First-principles data

- bare Ru(0001) surface, reaction Ru(dmbd)(CO)3 → Ru(dmbd)(CO)2* + CO* (Ru(dmbd)(CO)3 = tricarbonyl(2,3-dimethylbutadiene)ruthenium) at a full inhibitor layer of bis(dimethylamino)dimethylsilane (bound by SiMe2(NMe2)2 → SiC6H17N2* + ½ H2; 1.9 per nm²), in-plane cell area 1.57 nm², pressure of the gas 10 Pa: transition-state theory on rev-vdW-DF2//r2SCAN+rVV10 (remark: not checked against measurements; from a constrained structure, not a true saddle; the inhibitors move aside, over an unknown barrier; the top may be a constrained point on the way into the layer; with estimated vibrations) log10 of the rate constant of the reaction from the adsorbed state in s⁻¹ (250 °C) -2.0